With PBE+D3(BJ), we obtain for a neutral Se-site vacancy (V_{Se}) (site 2 of 2) in a sheet of Ga6Se3Te2S (periodic cell with 36 atoms) (remark: doubtful) an IP of 5.42 eV. With GGA-PBEsol, we obtain for BaSr2Zr2Nb2O12 (space group R3m) an atomic volume of 14.0 Å^3/atom. With AM05, we obtain for ilmenite-type lithium metaarsenate (space group No. 148) (remark: doubtful: it includes the strain energy of another functional's geometry) an E_form of -1.53 eV atom⁻¹. Calculations on Nb4V2C3 (space group No. 12) with MACE-MPA-0 (machine-learned potential) (remark: doubtful: the cell is unstable against strain in DFT) yield an incompressibility of 224 GPa. With PBE0@PBE, we obtain for a neutral N-site vacancy (V_{N}) in a sheet of boron nitride (supercell of 32 atoms at an in-plane biaxial strain of +1.6%) a CBM depth below vacuum of 1.73 eV. Calculations on ScSb3Se2Te4 (space group No. 6) with LDA (remark: doubtful: it includes the strain energy of another functional's geometry) yield an E_form of -0.48 eV atom⁻¹. Calculations on a (10-10) slab of zirconium monogermanide (space group No. 194) (6.6 Å slab) with MACE-MPA-0 (machine-learned potential) yield a specific surface energy of 1.14 J/m^2. Calculations on Na2Se3 (space group Cmc21) with r²SCAN+rVV10 (remark: doubtful) yield a harmonic average of the effective mass of holes over crystal directions of 0.897 m₀. Calculations on P substituting for S (next to 3 Sb) in SbNbS4 (space group P-6m2) (1 in 16) with GGA-PBE yield a DOS near E_F (about ±0.4 eV) of 0.526 states/eV per atom. Calculations on a 2D sheet of ordered MoTe0.25Se0.25S1.5 with SCAN (remark: doubtful) yield an IP of 5.58 eV. With MACE-MPA-0 (machine-learned potential), we obtain for ordered Cd0.5Zn0.5Sn0.5Ge0.5O3 (space group No. 146) an atomic volume of 12.7 Å^3/atom. Calculations on a neutral Si-on-Ge antisite defect (Si_{Ge}) in WGe2SiO8 (space group No. 71) (periodic cell with 24 atoms) with GGA-PBEsol yield a DOS near E_F (about ±0.4 eV) of 0.232 states/eV per atom. With GGA-PBEsol, we obtain for a (001) film of NiSi (about 11 Å thick, with Al for the outermost Si) a DOS near E_F (about ±0.2 eV) of 0.359 states/eV per atom. Calculations on YGaAl2N4 (space group No. 156) with HSEsol yield a calculated largest energy gap near the Fermi level of 3.169 eV and a calculated ε(lowest unoccupied) − ε(highest occupied) of 3.169 eV. With GGA-PBE, we obtain for TiPtSi (space group No. 216) a double refraction (n_e − n_o) of 0.000. Calculations on a neutral O vacancy (site 2 of 4) in K3Ta2NbO9 (space group P4/mmm) (30-atom cell, from the pure elements) with GGA-PBEsol yield a formation energy of 5.60 eV.